rev-vdW-DF2 run on C(CH3)CH2CH2CHCH ring adsorbed on Rh(111) finished: minimum bond length from adsorbed-species carbon to surface rhodium = 2.11 Å, d_max(C-C) within the adsorbate = 1.54 Å
HSE06 (partly with r2SCAN force constants) + T-matrix and Boltzmann transport run on ZnInGaO4 (indium gallium zinc oxide) (space group R3m, rhombohedral), La incorporated on the Ga sublattice (La_Ga), ordered structural model, uncharged defect, orientation-averaged (remark: the same calculation in r2SCAN missed its lab check; the real, disordered material conducts heat much less well) finished: lattice thermal conductivity at 300 K for a defect concentration of 1 × 10¹⁷ cm⁻³ = 25.4 W/m-K, 300 K lattice thermal conductivity at a defect density of 1E18 cm-3 = 25.2 W/m-K, κL at 300 K with 1 × 10¹⁹ defects/cm³ = 23.9 W/m-K, lattice thermal conductivity (LTC) with 1 × 10^20 defects/cm^3 at T = 300 K = 19.1 W/m-K, lattice thermal conductivity κL (300 K, 1e21 defects/cm³) = 11.2 W/m-K
HSE06 on r2SCAN+rVV10 geometries run on a free-standing (001) film of 6 cation layers cut from polar orthorhombic (Pca21) ZrO2, polar axis c, with 1 × (OH⁻ added on the positive face and H⁺ added on the negative face) per 27 Å² cell (remark: not checked against measurements) finished: surface energy γ (mean of both faces, relative to the crystal and free H2O at 0 K) = 1.17 J/m2, energy measured from the monoclinic (P21/c) bulk and a reservoir of free H2O at 0 K = 388.7 meV per cation, E_rel of the parent crystal (reference: bulk monoclinic P21/c) = 62.7 meV per cation
PBEsol ΔSCF on r2SCAN geometries run on monoclinic HfO2(010) between Mo(110) electrodes, Mo atom (bonded to 9 Mo at 2.57 to 3.19 Å and 1 Hf at 3.32 Å; in the electrode's outer plane) in a stack (remark: atoms' shifts narrowly missed their lab check; one small model of the interface) finished: Mo 3d5/2 BE (vs. EF, calibrated to one measured line) = 227.90 eV, Mo 3d core-level shift relative to the mean binding energy inside the electrode = -0.28 eV, Mo 3d XPS shift (initial-state part, referenced to the average peak position inside the electrode) = -0.10 eV, screening part of the Mo 3d XPS chemical shift, measured from the mean peak position inside the electrode = -0.18 eV
HSE06 hybrid DFT run on Y on Hf's site near the interface of monoclinic HfO2(001) on amorphous SiO2, 0.9 Å from interface 2 on the m-HfO2 side, 7-fold O-coordinated site (remark: one site in one model; this method missed its lab check) finished: one third of the trace of the 17O hyperfine tensor A, atom with the most spin, charge state 0 = -44.9 MHz
GGA-PBEsol run on H-terminated Si(100)-(2×1) (one H per dimer atom), band of the umbrella of CH3 bonded to C (one mode per cell) at the reacting site after the step Si-H* + Si(nPr)(OMe)3 → Si-Si(nPr)(OMe)2* + MeOH, 1.2 nm² surface cell (remark: not checked against measurements; the product may have lower forms) finished: integrated IR absorption intensity per cell, polarised along the surface normal = 2.2 km/mol
HSE06 hybrid DFT run on θ-Al2O3 (space group C2/m), vacancy of Al, charge +2, spin 3/2, on the Al site with 4 O at a mean 1.77 Å, about C1 symmetry, nucleus: O with 2 Al at 1.90 Å, with the most spin (remark: a lower, rearranged state exists; the state is in doubt; the ground state is unsure) finished: site-projected net spin of p character (PAW sphere) = 0.717 electrons
ωB97M-V//ωB97X-D3(BJ) run on gaseous OsO2F2, name: difluorodioxoosmium finished: osmium 5d content of the orbital containing the added electron in the relaxed negative ion = 56 %, oxygen 2p content of the orbital containing the added electron in the relaxed negative ion = 29 %, fluorine 2p content of the orbital containing the added electron in the relaxed negative ion = 12 %, root-mean-square radius of the excess electron's orbital at the optimized anion geometry = 1.4 Å
DD-r2SCAN run on 4H-silicon carbide, Ni incorporated on the Si sublattice (Ni_Si), hexagonal Si site, spin moment 1 μB in charge state +1 and 2 μB in charge state 0 (remark: from an extrapolated curve; such barriers missed their lab check, and real ones can be far lower) finished: classical hole trapping barrier from configuration-coordinate potential energy curves, defect charge 0 before capture = 0.07 eV
DD-PBE0 run on interstitial hydrogen in amorphous indium gallium zinc oxide (In:Ga:Zn = 3:1:1) (remark: a learned potential made the glass; the activation energy is too high, to judge by measurements) finished: sample-to-sample σ of the long-range Em referenced to the deepest site, q = +1 = 0.15 eV
DFT-LDA run on In-doped zinc-blende Al0.67Sc0.33N (8.33% of cations replaced), relaxed lattice parameters and positions (zero stress), one Al28Sc16In4N48 SQS, no configurational averaging (remark: not checked against measurements) finished: energy referenced to the wurtzite polymorph = 91.7 meV per formula unit
r2SCAN+rVV10 run on tetragonal P42/nmc phase of ZrO2 with 6.25% Ce on cation sites, the dopants filling neighbouring cation planes one after another, planes normal to the polar phase's b axis, no applied stress or strain, modeled with a Zr30Ce2O64 cell finished: effective coordination number (ECN) of Ce = 7.7, average bond length of Ce = 2.293 Å, effective coordination number (ECN) of Zr = 6.7, average bond length of Zr = 2.158 Å, effective coordination number (ECN) of O = 3.4, average bond length of O = 2.166 Å
a collision-limit estimate on r2SCAN-D4//PBE0-D3(BJ) run on gas-phase reaction [Be(NEt2)2]2 → 2 Be(NEt2)2 (remark: not checked against measurements) finished: log10 of an upper bound on the high-pressure rate constant in s⁻¹ at 200 °C = 0.8, log10 of an upper bound on the high-pressure rate constant in s⁻¹ at 300 °C = 4.5, log10 of an upper bound on the high-pressure rate constant in s⁻¹ at 400 °C = 7.2
r2SCAN meta-GGA run on O-vacancy defect close to the Al2O3-on-In0.5Ga0.5As(001) interface (In0.5Ga0.5As termination: As), 5.2 Å into the amorphous Al2O3 from interface 1, the upper As-terminated (001) face of In0.5Ga0.5As against Al2O3, total charge +1, reaction: H in the O vacancy → the vacancy + H on a nearby anion (remark: one path at one site in one model; the products have a lower arrangement; only H's modes are counted; not checked against measurements) finished: zero-point energy correction to the forward activation energy, with hydrogen = -0.069 eV, zero-point energy of the transition state minus that of the reactant state, with deuterium = -0.049 eV, zero-point energy correction to the reverse barrier for hydrogen = -0.149 eV, zero-point energy correction to the reverse barrier for deuterium = -0.106 eV, zero-point energy correction to the reaction energy, with hydrogen = 0.080 eV, ZPE correction to the reaction energy (D) = 0.057 eV
r2SCAN meta-GGA run on W (space group Im-3m), in uniaxial strain normal to (110), lateral lattice held finished: volume change at 18% tensile strain = 18.0 %, volume change at 21% tensile strain = 21.0 %
HSE06 at r2SCAN's lattice run on beta-silicon nitride, Ge–C defect pair (Ge_Si–C_Si), q = 0, point group Cs finished: average distance between the defect C atom and 4 neighboring N atoms = 1.526 Å